Simulation summary

According to ωB97M-V/SMD//B3LYP-D4, the aqueous cleavage of the Si-F bond of Si(OSiH3)(OH)2-F (a cluster model of fluorinated SiO2) by OH⁻ (3 further explicit waters, etchant at 1 mol/L, an alternative to the lowest path found, associative path) (remark: this method missed its lab check) has a Gibbs free energy barrier at 25 °C (largest rise from the reactants or any preceding minimum) of 59.4 kJ mol⁻¹. According to DD-RSH-CAM, Ge on C's site in Si2CN4 (Aea2) has a (2+/1+) thermodynamic transition level above the valence band edge of 0.54 eV, a (2+/1+) thermodynamic transition level below the conduction band edge of 6.92 eV, a (1+/0) thermodynamic transition level above the valence band edge of 1.32 eV, a donor ionization energy (1+/0) of 6.15 eV, an acceptor ionization energy (0/1−) of 3.76 eV and a (0/1−) thermodynamic transition level below the conduction band edge of 3.71 eV. According to detailed balance with unit sticking on r2SCAN+rVV10//rev-vdW-DF2, Mo(CH2CHCH2)Cp(CO)2 adsorbed on Mo(111) (remark: the same calculation in rev-vdW-DF2 missed its lab check on binding energies; some starts fell apart, so it may be short-lived) has a log10 k_des (s⁻¹) at 200 °C of -29.0, a log10 k_des (s⁻¹) at 300 °C of -20.4 and a log10 k_des (s⁻¹) at 400 °C of -14.3. According to PBEsol on HSE06 geometries, Zn on Ga's site in InGaZnO4 (P2/m) (Ga and Zn ordered in rows, charge 0, spin 1/2, about Cs symmetry, nucleus: O with 3 Zn at 1.98 to 1.99 Å and 1 Ga at 2.00 Å, 2.62 Å from the atom with the most spin) has an isotropic ¹⁷O HFCC of -3.84 MHz, a ¹⁷O dipolar hyperfine coupling T (A∥ = a_iso + 2T) of -13.4 MHz, an oxygen-17 quadrupole coupling constant (QCC) of -1.84 MHz and a spin density integrated over the atom's Voronoi cell of 0.081 electrons. According to optB88-vdW//rev-vdW-DF2, the reaction Ru(CH3C(CH)C(CH2)CH3)* → Ru* + CH3C(CH)C(CH2)CH3* on Ru(10-11) (remark: this method puts whole depositions too far uphill) has a ΔrE for separately adsorbed species of -0.21 eV. At the LAK + Boltzmann transport with a constant mean free path level, LaPdSb2 (P4/nmm) (r2SCAN structure) (remark: the same calculation in r2SCAN missed its lab check; without dispersion, so weakly bound layers or chains may lie too far apart; the mean Hall coefficient's sign depends on the scattering that is assumed; so anisotropic that a polycrystal's value can lie far from the mean) shows an ordinary low-field Hall coefficient RH for B ∥ a at 295 K (negative for electrons) of 6.21 ×10⁻¹⁰ m³/C, a low-field ordinary Hall coeff. (295 K, B ∥ c, n-type negative) of 2.86 ×10⁻¹⁰ m³/C and an orientationally averaged weak-field ordinary Hall coefficient at 295 K of 5.09 ×10⁻¹⁰ m³/C. According to scalar-relativistic PBE0, the isolated neutral O–Tc diatomic system (lowest electronic state obtained, classical binary collision, repulsive part of the potential only, energy in the centre-of-mass frame) (remark: not checked against measurements) has an elastic momentum-transfer cross section Qm at 100 eV of 2.44 Å², an elastic momentum-transfer cross section Qm at 300 eV of 1.55 Å², an elastic momentum-transfer cross section Qm at 1000 eV of 0.802 Å² and an elastic momentum-transfer cross section Qm at 3000 eV of 0.363 Å². At the PBE0-D3(BJ)//ωB97X-D3(BJ) level, the gas-phase reaction CoCp2 + SiH(NH2)3 → CoHCp + Si(NH2)3(cyclo[CHCHCHCHCH]) (second reactant: a molecular model of a hydride on nitride; surface modeled: silicon nitride) (remark: not checked against measurements; the saddle lies below the separated products; another of the model's groups binds in the highest saddle, which may lie too low) shows a ΔH‡(298 K) relative to separated reactants on the doublet surface of 103.7 kJ mol⁻¹. According to harmonic transition-state theory on optB88-vdW//rev-vdW-DF2, the elementary step H2O* + * → OH* + H* on Al3Ti(110) with Al termination (remark: the same calculation in rev-vdW-DF2 missed its lab check on barriers) has a log10 k_fwd (s⁻¹) at 200 °C of 8.2, a log10 k_fwd (s⁻¹) at 300 °C of 8.9, a log10 k_fwd (s⁻¹) at 400 °C of 9.4, a log10 of the reverse rate coefficient in s⁻¹ per surface site at 300 °C, for unit coverages of the reacting species of 0.5 and a log10 of the reaction probability per gas-surface collision at 300 °C of -2.1. According to transition-state theory on optB88-vdW//r2SCAN+rVV10, isopropoxodimethylaluminium adsorbed on amorphous SiO2 with 4.1 OH per nm² (1.45 nm² cell) (remark: not checked against measurements; one patch of a glass that a learned potential made; the reference surface relaxed to a lower form; the slab has a lower form) has an Arrhenius activation energy for molecular desorption (250 °C) of 1.87 eV, a lg(k_des/s⁻¹), molecular desorption, T = 150 °C of -1.8, a lg(k_des/s⁻¹), molecular desorption, T = 250 °C of 2.5, a lg(k_des/s⁻¹), molecular desorption, T = 350 °C of 5.4 and a lg(k_des/s⁻¹), molecular desorption, T = 450 °C of 7.5. According to r2SCAN+rVV10//rev-vdW-DF2, the reaction C2H6* → C2H5* + H* on Al-terminated γ-TiAl(110) (remark: the same calculation in rev-vdW-DF2 missed its lab check; the slab's lower magnetic state isn't used) has an energy barrier for the surface reaction from the adsorbed initial state of 1.48 eV and an ETS relative to the gas-phase reactant of 1.30 eV. At the DFT-PBEsol level, defective SrTiO3 in the perovskite structure with 1 Sr vacancy and 2 Ti-site Nb per 8 f.u. (minimum-energy configuration among those sampled, fully optimized, P2 symmetry, a ≤ b ≤ c in pseudocubic notation, monodomain, clamped-cell response at 0 K) (remark: the same calculation in r2SCAN+rVV10 missed its lab check; a very soft mode makes the permittivity uncertain along one axis; the cell is polar, so this may be a frozen ferroelectric's response; omits the quantum motion that keeps real SrTiO3 non-polar) shows a smallest principal static dielectric constant εs,min of 76.8, a middle eigenvalue of the static dielectric tensor of 338 and a static dielectric constant εs (largest principal component) of 580. According to LDA on r2SCAN+rVV10 geometries, a vacuum-separated HfO2 (101) slab containing 6 cation planes and constructed from the tetragonal structure (space group P42/nmc) (indexed on a 3.6 × 3.6 × 5.2 Å cell, bare, doped with 1 La for Hf and 1 interstitial H per 45 Å² cell, dopants in the outermost cation layer) (remark: the same calculation in r2SCAN+rVV10 missed its lab check; the doped film is only metastable; the doped film is only metastable with the dopants in the middle) has a relative energy of La at this site vs. the film center (negative if more stable here) of -2.940 eV per La. At the r2SCAN+rVV10 level, anatase TiO2 co-doped with 1 Be and 2 Ta on Ti sites per 8 formula units (lowest-energy configuration found, zero stress, space group P1, axes of the ideal anatase cell with a ≤ b) (remark: not checked against measurements) shows a cell parameter a of 3.780 Å, a unit cell parameter b of 3.811 Å, a c of 9.641 Å, a V per formula unit of 34.72 Å³ and a maximum deviation of the cell angles from 90° of 0.9 °. According to optB88-vdW//rev-vdW-DF2, the surface reaction CHCHCO(ads) + O(ads) → CCHCO(ads) + OH(ads) on Rh(111) (remark: the same calculation in rev-vdW-DF2 missed its lab check) has an energy barrier measured from the isolated adsorbed reactants of 1.41 eV. At the DFT (r2SCAN) level, t-phase HfO2 (space group P42/nmc) with 6.25 cation% Si (fully relaxed, single Hf30Si2O64 SQS) (remark: the same calculation in r2SCAN+rVV10 missed its lab check; the tetragonal cell is distorted, and is tetragonal only on average; the cell is held, and may deform if free; functionals disagree widely) shows an εr^S (static, mean) of 106.1, an ε_min^S (static, smallest principal value) of 19.3, an intermediate principal clamped static permittivity ε^S of 45.8 and a highest principal static relative permittivity at constant strain of 253.2. At the RPBE//rev-vdW-DF2 level, the step TiCl4* + H* → TiCl3* + HCl* on the Si-terminated (111) facet of the C54 phase of TiSi2 (remark: this method puts whole depositions too far uphill) shows a ΔrE for separately adsorbed species of 0.42 eV. According to r2SCAN-D4//PBE0-D3(BJ), the gas-phase reaction AlMe2Cl + H2O → AlMeCl(OH) + CH4 (remark: not checked against measurements) has a ΔH(298 K) of reaction of -142.3 kJ mol⁻¹. At the PBE0-D3(BJ)/SMD//B3LYP-D4 level, aqueous acid attack by H3O⁺ on cluster-modeled SiO2 (Si(OH)3-OSi(OH)3) with hydrolytic Si-O bond rupture (no further explicit waters, etchant at 1 mol/L, associative path) (remark: this method missed its lab check; with so few waters the separated reactants lie too high, so the etchant seems too reactive) shows a Gibbs free energy barrier at 25 °C (largest rise from the reactants or any preceding minimum) of 98.1 kJ mol⁻¹ and a log10 of the Eyring rate constant per bond (s⁻¹) at 25 °C and 1 M etchant of -4.4. According to DFT-PBEsol, gallium-doped wurtzite AlN (83.3% of cation sites) (σ = 0, Ga40Al8N48 SQS (one configuration), homogeneous P reversal, wurtzite → h-BN-like → inverted wurtzite) (remark: the same calculation in r2SCAN+rVV10 missed its lab check; real films switch at far lower fields) has a forward intrinsic coercive field (maximum-slope estimate from the switching path) of 40.2 MV/cm and an ideal coercive field from the steepest point of the switching energy profile, backward of 40.2 MV/cm. At the RPBE level, O_{i} in nickel (Ni) (Fm-3m) (FM, lowest-energy site, O coordinated by 6 Ni) (remark: rough, from a coarse k-mesh) shows a relaxation volume of 10.5 Å³. At the HSE06 on r2SCAN geometries level, an O atom (bonded to 4 Ga; 3.46 Å from the defect) at an O vacancy holding two H (charge +2; as one H on metal and a hydroxyl; the missing O was bonded to 3 Ga; nearest metals Ga at 1.6 Å, Ga at 2.0 Å, Ga at 2.3 Å, Zn at 3.1 Å and Ga at 3.2 Å) in amorphous Ga-Zn oxide (Ga:Zn = 2:1) (remark: such values missed their lab check; a learned potential made the glass) shows a C_Q (e²qQ/h) of ¹⁷O of 2.79 MHz. At the DFT-PBEsol level, niobium monoxide (NbO) (Pm-3m) (r²SCAN geometry) shows a resistivity–mean free path product, constant-λ approximation of 10.3 ×10⁻¹⁶ Ω m². According to transition-state theory on optB88-vdW//r2SCAN+rVV10 (no better than guessing on published processes), the initial uptake of (tert-butylimido)tris(dimethylamido)tantalum after the inhibitor aniline (100 Pa; a full layer wherever it stays) on adsorbate-free W(110) against non-crystalline Si3N4 with 4.3 NH2 and 4.3 NH per square nanometre (gas-phase precursor at a pressure of 10 Pa) (remark: r2SCAN+rVV10 missed its lab check on sticking probabilities; first steps on ideal surfaces, not a film's selectivity; one patch of a glass that a learned potential made; the slab has a lower form; this approach missed its lab check on selectivity; uptake on W(110) is rough) has a log10 of the uptake selectivity for W(110) over Si3N4 (ratio of rates) at 150 °C of -2.0, a log10 of the uptake selectivity for W(110) over Si3N4 (ratio of rates) at 250 °C of -2.9 and a log10 of the uptake selectivity for W(110) over Si3N4 (ratio of rates) at 350 °C of -2.9. At the ωB97M-V//ωB97X-D3(BJ) level, the OsF + O channel of gas-phase OsOF dissociation (remark: not checked against measurements; includes a large, rough spin-orbit shift) shows a BDE(0 K) of 5.89 eV. At the hybrid DFT (HSE06) level, Nb/N co-substituted polar orthorhombic ZrO2, Nb at 3.12% of the cation sublattice and N at 1.56% of the anion sublattice (fully relaxed, single Zr31NbO63N SQS) (remark: not checked against measurements) shows a unit-cell parameter a of 5.268 Å, a b-axis lattice parameter of 5.051 Å and a lattice parameter c of 5.081 Å. At the DFT (r2SCAN) level, H bound to a monovacancy in copper (Cu) (Fm-3m) (remark: not checked against measurements) shows a log₁₀(N_vac/N_host) for a trapped H fraction of 0.5 at T = 100 °C of -4.7, a log₁₀(N_vac/N_host) for a trapped H fraction of 0.5 at T = 400 °C of -2.9 and a log₁₀(N_vac/N_host) for a trapped H fraction of 0.5 at T = 800 °C of -2.1. At the optB88-vdW//rev-vdW-DF2 level, the reaction Cl2* → 2 Cl* on Si-terminated IrSi(011) (axes b < a < c) (remark: the same calculation in rev-vdW-DF2 missed its lab check; no saddle, as the path falls straight to the products; a reactant or product has no intact minimum) shows an E_max(proposed path) − E(gas-phase reactant) of -1.26 eV. At the RPBE//rev-vdW-DF2 level, the reaction PtCl2(CO)2(g) + 2/3 Si3H8(g) → PtSi(s) + SiCl2(g) + 2 CO(g) + 8/3 H2(g) (remark: this method missed its lab check, putting depositions too far uphill) shows a reaction energy from total electronic energies of -0.27 eV, a ΔG_rxn (200 °C, each gas at 1 bar) of -2.85 eV, a ΔG_rxn (300 °C, each gas at 1 bar) of -3.33 eV and a ΔG_rxn (400 °C, each gas at 1 bar) of -3.81 eV. According to ωB97M-V without VV10//ωB97X-D3(BJ), gaseous LuH3 (name: lutetium trihydride) (remark: not checked against measurements) has a mean static electronic polarizability volume α′ of 6.79 Å³. At the ωB97M-V//ωB97X-D3(BJ) level, the gas-phase dissociative ionization e⁻ + Si(O)MeF → Si(O)Me⁺ + F + 2 e⁻ (remark: not checked against measurements) shows a thermochemical threshold at 0 K of 14.52 eV. At the ωB97M-V//ωB97X-D3(BJ) level, the exchange reaction RhCl(CO)2(g) + SiH(CH3)3(g) → RhH(CO)2(g) + SiCl(CH3)3(g) shows a transmission coefficient κ (Eckart tunneling, highest TS, 100 °C) of 1, a transmission coefficient κ (Eckart tunneling, highest TS, 200 °C) of 1, a transmission coefficient κ (Eckart tunneling, highest TS, 300 °C) of 1 and a transmission coefficient κ (Eckart tunneling, highest TS, 400 °C) of 1.